DFT results

When orthorhombic Bi2Sn2Mg [Cmc21, #36] is calculated with DFT (r2SCAN), the magnetic moment is 0.0 μB/atom.
When CaNdMgTaO6 [Pc] is calculated with hybrid DFT (HSE06) (remark: 4f moments left out), the magnetic moment is 0.0 μB/atom.